DFT results

| Formula | Space group | System | Functional | Remark | Result |
|---|---|---|---|---|---|
| perovskite strontium tin oxide | Pnma | lutetium on the strontium site (Lu_Sr), 1 in every 8 substituted | r2SCAN+D3(BJ) | doubtful: it includes the strain energy of another functional's geometry | energy of substitution 0.18 eV |
| orthorhombic Ca-Au-Al compound CaAu2Al(100) slab | Pnma | film 11.2 angstroms in thickness | DFT (LDA) | - | D(E) averaged from about 0.2 eV below to about 0.2 eV above E_F 0.480 states/eV per atom |
| tetragonal Rh-Ni-Cu compound RhNiCu2(100) slab | I-4m2 | film 5.5 angstroms in thickness | DFT (LDA) | doubtful | work function Φ 5.12 eV |
| orthorhombic nickel trialuminide | Pnma | palladium on the nickel site (Pd_Ni), 1 in every 8 substituted | DFT (LDA) | doubtful: it includes the strain energy of another functional's geometry | energy of substitution -0.20 eV |